Simulation summary

When Sc on Al's site next to a vacancy of Al in wurtzite AlN in P63mc (charge -1, spin 1, about Cs symmetry, nucleus: Al with 4 N at 1.87 to 1.89 Å, 1.89 Å from the atom with the most spin, mean of 2 alike) is calculated with r²SCAN on HSE06 geometries, the quadrupole coupling eQVzz/h of ²⁷Al is 3.41 MHz and the net spin on the atom (in its Voronoi cell) is 0.002 electrons.
When a Si_Al-Cl_O pair in alpha-Al2O3 in R-3c (charge +1, spin 1/2, about C1 symmetry, nucleus: Al with 5 O at 1.78 to 2.01 Å and 1 Cl at 2.12 Å, 4.1 Å from the atom with the most spin) is calculated with DD-PBE0 on HSE06 geometries (remark: this charge is never the stable one), the quadrupole coupling eQVzz/h of ²⁷Al is -5.54 MHz and the net spin on the atom (in its Voronoi cell) is 0.010 electrons.